compound, space group, theory, enthalpy of formation [eV/atom]
Be2 Cl6 Ra1, P1, r2SCAN+rVV10, -2.12
Al2 Sb1 Y5, Cmcm, r²SCAN, -0.64
Bi1 Ca1 In2, P4/mmm, r2SCAN+rVV10, -0.46
Ge4 Mo1 Nb1, P4/mmm, r²SCAN, -0.17